Calculated properties

Crystal & Space group & System & Method & Remark & Result \\
\hline
BaAgSi & P2$_{1}$3, #198 & (001) slab, slab thickness = 13.6 Å & r2SCAN & - & computed band gap 0.00 eV \\
LaRhPdSi$_{2}$ & I$\bar{4}$m2, #119 & (100) slab, slab thickness = 8.3 Å & r2SCAN & - & density of states within about 0.2 eV of the Fermi level 0.464 states/eV per atom \\
Ta$_{4}$C$_{2}$SiGe & P$\bar{6}$m2, #187 & neutral Ge-on-Si antisite defect (Ge$_{Si}$), 32-atom host supercell & r2SCAN & - & mean outward shift of the defect site's first shell of neighbours 0.024 Å; largest shift of a host atom 0.025 Å \\
rhombohedral KNbO3 & R3m & Cs substituting for K, 1 in 9 & MS0 & doubtful: it includes the strain energy of another functional's geometry & substitution energy 1.40 eV \\
ScNiNO & Pmmm, #47 & neutral O-site vacancy (V$_{O}$), 32-atom cell, chemical potentials of the pure elements & r²SCAN+rVV10 & doubtful: it includes the strain energy of another functional's geometry & defect formation energy 4.46 eV \\
TiSnTe$_{4}$ & I$\bar{4}$, #82 & Se substituting for Te (Se$_{Te}$), 1 out of 32 & HSE06 & - & lattice constant a 6.338 Å; lattice constant c 11.31 Å; mean distance from the doped site to its 2 nearest neighbours 2.481 Å; change in volume per atom -0.245 % \\
WNi3 & I4/mmm & (100) surface, 8.9 Å film & HISS+SOC & doubtful: it includes the strain energy of another functional's geometry & surface energy 3.02 J/m² \\
Zn$_{6}$Cd$_{2}$SeTe$_{7}$ & Pmm2, #25 & - & M08-SO & - & computed band gap 2.92 eV \\